Task: estimate the PBE result for the (11$\bar{2}$0) surface of NiCuIn in P3m1, No. 156 (d$_{slab}$ = 10.6 Å).
Answer: surface formation energy 1.1 J/m2

Task: estimate the PBEsol result for GeBiTe$_{2}$ in P2/m, No. 10.
Answer: enthalpy of formation 0.0 eV/atom